ωB97M-V/SMD//B3LYP-D4 gives the third saddle point along the reaction coordinate for Hf–O cleavage by HF$_{2}$⁻ in water (HfO$_{2}$ modeled as a Hf(OH)$_{3}$-OHf(OH)$_{3}$ cluster) (2 further explicit waters, etchant at 1 mol/L, a path on which the metal first binds the new group; at this point: Hf-F forms) a Hf-F Wiberg bond order (forming bond) of 0.04.